Simulation summary

Formula  System  Method  Remark  Surface stress f along the 5.21 Å cell axis (f > 0 for tension) [N/m]  Surface stress τ transverse to the 5.21 Å unit-cell edge (τ > 0 tensile) [N/m]  Magnitude of the shear component of the surface stress along the 5.21 Å axis [N/m]
a free-standing (100) film of 6 cation layers cut from monoclinic (P21/c) Hf0.5Zr0.5O2  Hf and Zr in alternate planes, with 1 × (O replaced by 2 F) on each face per 27 Å² cell  r2SCAN+rVV10  not checked against measurements  0.72  0.32  0.02